{"compound": "vanadium silicide V5Si", "space_group": "Cmmm", "system": "(010) surface plane, 18.3 Å thick film", "method": "PBEsol", "work function Φ [eV]": 5.14}
{"compound": "BiKSTe", "space_group": "R3m", "system": "neutral bismuth-on-sulfur antisite (BiS), calculated in a cell of 28 atoms", "method": "TASK", "cell spin magnetic moment [μ_B]": 0.985, "highest spin magnetic moment among all atomic sites [μ_B]": 0.290}
{"compound": "TiNb3C2Ge2", "space_group": "P3m1", "system": "zirconium-on-titanium substitution (ZrTi), 1/4 substitution", "method": "optB88-vdW", "remark": "doubtful: it includes the strain energy of another functional's geometry", "energy of substitution [eV]": 0.02}
{"compound": "BaYP2O8", "space_group": "P-3m1", "system": "Cl substituting for O (1-fold site), 1 in 24", "method": "HSE06", "density of states within about 0.4 eV of the Fermi energy [states/eV per atom]": 0.501}